| formula | symmetry | system | theory | remark | result |
|---|---|---|---|---|---|
| ordered Rb₀.₅K₀.₅AgCl₃ | #2 | at 8 GPa | DFT-r2SCAN | doubtful: two programs disagree under PBEsol | longest K bond length in the first coordination shell 3.503 angstrom |
| Au1 Br2 Cl1 K2 Rb2 | #10 | +2.4% biaxial strain in the (001) plane | DFT-HSE06 | - | longest K bond length in the first coordination shell 3.479 angstrom; ε⊥ (normal to the (001) plane) -2.442 % |
| Au1 Cu1 K2 Se2 | #12 | +0.75% biaxial strain in the (010) plane | DFT-HSE06 | - | longest K bond length in the first coordination shell 3.660 angstrom; ε⊥ (normal to the (010) plane) -0.491 % |
| K2SnAs2 | Ibam | +0.8% uniaxial strain along [010] | DFT-HSE06 | - | longest K bond length in the first coordination shell 4.162 angstrom; mean lateral strain ε_lat -0.263 % |
| H1 K1 P1 | #1 | -1.5% uniaxial strain along [100] | DFT-PBEsol | - | longest K bond length in the first coordination shell 2.697 angstrom; mean lateral strain ε_lat 0.217 % |
| As3 Ga2 K2 | #14 | +2.25% uniaxial strain along [100] | DFT-HSE06 | - | longest K bond length in the first coordination shell 3.761 angstrom; mean lateral strain ε_lat -0.412 % |
| K1 Li1 O4 Zn3 | #8 | +1.5% biaxial strain in the (001) plane | DFT-r2SCAN | - | longest K bond length in the first coordination shell 3.063 angstrom; ε⊥ (normal to the (001) plane) -1.873 % |
| K2 O9 Ti4 | #12 | -1.2% uniaxial strain along [010] | DFT-HSE06 | - | longest K bond length in the first coordination shell 3.524 angstrom; mean lateral strain ε_lat 0.404 % |